Calculated properties

BF3/NiSi(010) adsorption system, bare substrate, Pnma axes with b < a and b < c, molecularly adsorbed at 0.89 per nm² by r2SCAN+rVV10 (remark: the thin slab distorts; the surface is metastable, as it has a lower form; at best metastable, as a reacted form is lower in r2SCAN+rVV10) → shortest nonbonded F···Ni distance between adsorbate F and surface Ni 2.76 Å, largest change in B–F bond distance upon adsorption 0.011 Å